{"formula": "Mo-Ru-Al compound Mo₂RuAl₅", "sg": "P4/mmm, no. 123", "case": "V(Al)[0] center (next to 8 Al and 4 Mo), 32-atom cell", "xc": "r2SCAN meta-GGA", "density of states N(E) averaged over approximately EF ± 0.4 eV [states/eV per atom]": 0.652}
{"formula": "W₄NbCN₄", "sg": "P3m1, no. 156", "case": "B(N) center (site 2 of 4), 1 in 16", "xc": "DFT (PBEsol)", "density of states N(E) averaged over approximately EF ± 0.4 eV [states/eV per atom]": 0.359}
{"formula": "scandium zirconium sulfide ScZrS", "sg": "P4/nmm, no. 129", "case": "Sc(Zr)[0] center, 24-atom cell", "xc": "TM", "density of states N(E) averaged over approximately EF ± 0.4 eV [states/eV per atom]": 0.760}
{"formula": "Ba2IrO4", "sg": "I4/mmm", "case": "Te substituting for Ir, 1 in 5", "xc": "r2SCAN meta-GGA", "density of states N(E) averaged over approximately EF ± 0.4 eV [states/eV per atom]": 0.383}
{"formula": "Zr-Pt-Cu compound ZrPt₆Cu", "sg": "P4/mmm, no. 123", "case": "V(Zr)[0] center, 32-atom cell", "xc": "HSE06 hybrid DFT", "density of states N(E) averaged over approximately EF ± 0.4 eV [states/eV per atom]": 0.675}
{"formula": "L12 Pd₃V", "case": "Cd(Pd) center, 1 in 24", "xc": "HSE06 hybrid DFT", "remark": "not the ground state", "density of states N(E) averaged over approximately EF ± 0.4 eV [states/eV per atom]": 0.338, "spin polarization near the Fermi level [%]": 22.71, "largest single-site spin moment (m_max) [Bohr magnetons]": 2.052}
{"formula": "Sr-Mg-Ag compound SrMgAg₅", "sg": "I-4m2, no. 119", "case": "Srᵢ[0] center, 28-atom cell", "xc": "r2SCAN meta-GGA", "density of states N(E) averaged over approximately EF ± 0.4 eV [states/eV per atom]": 0.320}
{"formula": "Ti-Rh compound Ti₂Rh", "sg": "I4/mmm, no. 139", "case": "Ta(Rh) center, 1 in 9", "xc": "DFT (PBEsol)", "density of states N(E) averaged over approximately EF ± 0.4 eV [states/eV per atom]": 0.891}
{"formula": "magnesium copper tin selenide MgCu₂SnSe₄", "sg": "P-42m, no. 111", "case": "I(Se) center, 3.12% I", "xc": "r2SCAN meta-GGA", "density of states N(E) averaged over approximately EF ± 0.4 eV [states/eV per atom]": 0.099}
{"formula": "hafnium silicide Hf₅Si₃", "sg": "P6₃/mcm, no. 193", "case": "Zn(Si) center, 1 in 12", "xc": "HSE06 hybrid DFT", "density of states N(E) averaged over approximately EF ± 0.4 eV [states/eV per atom]": 0.354}
{"formula": "V-Ir-Rh compound V₂IrRh₅", "sg": "Amm2, no. 38", "xc": "r2SCAN meta-GGA", "density of states N(E) averaged over approximately EF ± 0.4 eV [states/eV per atom]": 0.656, "Hill shear modulus [GPa]": 150.5, "Hill Young's modulus EH [GPa]": 384.9, "VRH Poisson's ratio": 0.279, "speed of sound (longitudinal, polycrystalline) [km s⁻¹]": 6.276, "S-wave velocity of the polycrystalline material [km s⁻¹]": 3.476}
{"formula": "Ta-Nb compound Ta₆Nb", "sg": "R-3, no. 148", "case": "Nb(Ta)[0] center, 35-atom cell", "xc": "MS1", "density of states N(E) averaged over approximately EF ± 0.4 eV [states/eV per atom]": 1.354}
{"formula": "Si₃C", "sg": "Cmcm, no. 63", "case": "V(Si)[0] center (next to 2 C), 32-atom cell", "xc": "GFN1-xTB (tight binding)", "density of states N(E) averaged over approximately EF ± 0.4 eV [states/eV per atom]": 0.310}
{"formula": "Sc₃LuCS₃", "sg": "Amm2, no. 38", "xc": "r2SCAN meta-GGA", "density of states N(E) averaged over approximately EF ± 0.4 eV [states/eV per atom]": 0.304, "ΔE_mix vs. Cmmm Sc₄CS₃ and Cmmm Lu₄CS₃ [meV per atom]": -2.718}
{"formula": "Ge₂BiGaTe₅", "sg": "R3m, no. 160", "case": "V(Bi)[0] center, 36-atom cell", "xc": "TM", "remark": "doubtful", "density of states N(E) averaged over approximately EF ± 0.4 eV [states/eV per atom]": 0.448}
{"formula": "titanium molybdenum silicide Ti₃MoSi₄", "sg": "Cmc2₁, no. 36", "case": "Ge(Si) center (site 3 of 3), 6.25% Ge", "xc": "HSE06 hybrid DFT", "density of states N(E) averaged over approximately EF ± 0.4 eV [states/eV per atom]": 0.442}
{"formula": "Zr₅C₄O", "sg": "C2/m, no. 12", "xc": "optB86b-vdW", "density of states N(E) averaged over approximately EF ± 0.4 eV [states/eV per atom]": 0.302}
{"formula": "Ni4AuGa3", "sg": "P4/mmm", "case": "neutral Au vacancy, 32-atom cell", "xc": "r2SCAN+rVV10", "density of states N(E) averaged over approximately EF ± 0.4 eV [states/eV per atom]": 0.495}
{"formula": "L10 IrV", "sg": "P4/mmm, no. 123", "case": "Na(V) center, 1 in 16", "xc": "r2SCAN meta-GGA", "density of states N(E) averaged over approximately EF ± 0.4 eV [states/eV per atom]": 1.026}
{"formula": "nickel aluminum oxide NiAl₂O₄", "sg": "Fd-3m, no. 227", "case": "Sn(Al) center, 1 in 16", "xc": "optB88-vdW", "remark": "doubtful: the run may have ended in a false, metastable or unconverged electronic or spin state", "density of states N(E) averaged over approximately EF ± 0.4 eV [states/eV per atom]": 0.502, "spin polarization near the Fermi level [%]": -39.33, "net spin magnetization integrated over the cell [Bohr magnetons]": 11.35, "largest single-site spin moment (m_max) [Bohr magnetons]": 1.521}
{"formula": "SrAg2InGa", "sg": "Imm2", "xc": "WC", "density of states N(E) averaged over approximately EF ± 0.4 eV [states/eV per atom]": 0.451}
{"formula": "Ga₃BN₂As₂", "sg": "Cm, no. 8", "case": "V(As)[0] center (next to 2 B and 2 Ga), 32-atom cell", "xc": "r2SCAN+D3(BJ)", "density of states N(E) averaged over approximately EF ± 0.4 eV [states/eV per atom]": 0.120}
{"formula": "Mg-In compound Mg₅In", "sg": "C2/m, no. 12", "case": "Ca(Mg) center (site 3 of 3), 1 in 45", "xc": "mBEEF", "remark": "doubtful", "density of states N(E) averaged over approximately EF ± 0.4 eV [states/eV per atom]": 0.394}
{"formula": "Co3NiB4", "sg": "Cm", "xc": "mBEEF", "density of states N(E) averaged over approximately EF ± 0.4 eV [states/eV per atom]": 0.397}
{"formula": "Rb2NbBr4I2", "sg": "I4/mmm", "xc": "r2SCAN+SOC", "remark": "doubtful: a missing or small moment may come from starting with too little spin, or none", "density of states N(E) averaged over approximately EF ± 0.4 eV [states/eV per atom]": 0.733}
{"formula": "barium silver germanide Ba₄AgGe", "sg": "C2/c, no. 15", "case": "Cᵢ[0] center, 24-atom cell", "xc": "HSE06 hybrid DFT", "remark": "doubtful: the average over energy may be far from the value at the Fermi level itself, and can even change the other way", "density of states N(E) averaged over approximately EF ± 0.4 eV [states/eV per atom]": 0.696}
{"formula": "cobalt magnesium aluminum silicide Co₆Mg₃Al₂Si", "sg": "Immm, no. 71", "xc": "r2SCAN+rVV10", "density of states N(E) averaged over approximately EF ± 0.4 eV [states/eV per atom]": 0.416, "ΔE_mix vs. Fm-3m Co₂MgSi and Fm-3m Co₂MgAl [meV per atom]": -21.23}
{"formula": "Zr3W3Al2C4", "sg": "P3m1", "xc": "r2SCAN meta-GGA", "density of states N(E) averaged over approximately EF ± 0.4 eV [states/eV per atom]": 0.404}
{"formula": "Ta-V-Co compound TaVCo", "sg": "Ima2, no. 46", "xc": "SOGGA11", "density of states N(E) averaged over approximately EF ± 0.4 eV [states/eV per atom]": 1.223, "ΔE_mix vs. I4/mcm Ta₂Co and I4/mcm V₂Co [meV per atom]": 18.73}
{"formula": "niobium oxide Nb₄O₅", "sg": "P4₂/nmc, no. 137", "case": "N(O) center (site 1 of 2), 2.5% N", "xc": "DFT (PBEsol)", "density of states N(E) averaged over approximately EF ± 0.4 eV [states/eV per atom]": 0.324}
{"formula": "strontium rhodium nitride Sr₃RhN₃", "sg": "P6₃/m, no. 176", "case": "Ga(Rh) center, 1 in 4", "xc": "HSE06 hybrid DFT", "density of states N(E) averaged over approximately EF ± 0.4 eV [states/eV per atom]": 0.119}
{"formula": "β-MoB2", "sg": "R-3m", "case": "Zr substituting for Mo, 1 in 8", "xc": "HSE06 hybrid DFT", "density of states N(E) averaged over approximately EF ± 0.4 eV [states/eV per atom]": 0.221}